First-principles data

V2Cr13 [P-1] | DFT-r2SCAN | largest on-site spin moment (sphere-integrated): 2.46 μB